First-principles data

According to r2SCAN meta-GGA, a neutral F vacancy in AgZnF3 in R-3 (F-rich) has an E_form of 4.40 eV.

According to r2SCAN+rVV10, a neutral Se monovacancy in Sb₂AsSe₂ in C2/m, #12 (under Se-rich conditions, 4i site with fractional coordinates 0.33, 0, 0.42) has an E_form of 1.47 eV.

According to r2SCAN meta-GGA, a neutral Fe vacancy in FeAl6 in Cmcm (Fe-rich) has an E_form of 2.31 eV.

At the r2SCAN meta-GGA level, a neutral Sn monovacancy in half-Heusler ScAuSn in F4̄3m, #216 (tin-rich environment) (remark: ends as Au on Sn's site beside a vacancy of Au) shows an E_form of 3.11 eV.

At the r2SCAN meta-GGA level, a neutral Pd vacancy in Zr3Pd4 in R-3 (site 3a at 0 0 0, Pd-rich) shows an E_form of 1.49 eV.

According to r2SCAN meta-GGA, a neutral Ba monovacancy in Ba₂ScO₄ in I4/mmm, #139 (barium-rich environment) has an E_form of 7.26 eV.

At the r2SCAN meta-GGA level, a neutral Ba monovacancy in Ba₂YAg₅S₆ in C2/m, #12 (barium-rich environment) shows an E_form of 6.38 eV.

At the r2SCAN meta-GGA level, a neutral Ba monovacancy in cubic perovskite BaZrO₃ (barium-rich environment) shows an E_form of 9.38 eV.

According to r2SCAN meta-GGA, a neutral B monovacancy in behierite (TaBO₄) (boron-rich environment) has an E_form of 11.34 eV.

At the r2SCAN meta-GGA level, a neutral N monovacancy in layered hexagonal MgMoN₂ (nitrogen-rich environment) shows an E_form of 3.72 eV.

At the r2SCAN meta-GGA level, a neutral Mn monovacancy in YbMn₂Si₂ in I4/mmm, #139 (manganese-rich environment) shows an E_form of 1.82 eV.

According to r2SCAN meta-GGA, a neutral Ti monovacancy in η-carbide-type Ti₄Ni₂O (48f site at (0.44, 0.12, 0.12), Ti-rich conditions) has an E_form of 2.71 eV.

According to r2SCAN meta-GGA, a neutral Mg monovacancy in MgZn₂N₂ in P3̄m1, #164 (magnesium-rich environment) has an E_form of 2.70 eV.

At the r2SCAN meta-GGA level, a neutral Pd monovacancy in BaPdSi in P2₁3, #198 (palladium-rich environment) shows an E_form of 2.63 eV.

According to r2SCAN meta-GGA, a neutral Ga monovacancy in CaGa in Cmcm, #63 (gallium-rich environment) has an E_form of 1.63 eV.

According to r2SCAN+rVV10, a neutral C monovacancy in YAlC in Cmcm, #63 (carbon-rich environment) has an E_form of 1.52 eV.

According to r2SCAN meta-GGA, a neutral Cd vacancy in Cd3ZnS4 in P-43m (Cd-rich) has an E_form of 4.08 eV.

According to r2SCAN meta-GGA, a neutral O monovacancy in CaCu₂O₃ in Cmmm, #65 (O-rich chemical potentials, position 4j, (x, y, z) = (0, 0.17, 0.5)) has an E_form of 2.56 eV.

At the r2SCAN meta-GGA level, a neutral Zn monovacancy in SrZn₁₃ in Fm3̄c, #226 (Wyck. 8b, frac. coords. 0 0 0, Zn-rich environment) shows an E_form of -0.13 eV.

At the r2SCAN meta-GGA level, a neutral O monovacancy in Mg₆GaO₈ in Fm3̄m, #225 (24e (0.23, 0, 0), O-rich environment) shows an E_form of 0.47 eV.

According to r2SCAN meta-GGA, a neutral Ga monovacancy in Pt₃Ga₇ in Im3̄m, #229 (12d site (0.25, 0, 0.5), Ga-rich conditions) has an E_form of 1.38 eV.

According to r2SCAN meta-GGA, a neutral Al vacancy in SrAl4 in I4/mmm (site 4e at 0 0 0.38, Al-rich) has an E_form of 1.09 eV.

According to r2SCAN+U, a neutral Ca monovacancy in cubic quadruple perovskite CaMn₇O₁₂ (calcium-rich environment) has an E_form of 6.99 eV.

According to r2SCAN meta-GGA, a neutral C monovacancy in Zr₈C₅N₃ in R3̄m, #166 (3a position, fractional coordinates 0, 0, 0, carbon-rich environment) has an E_form of 1.44 eV.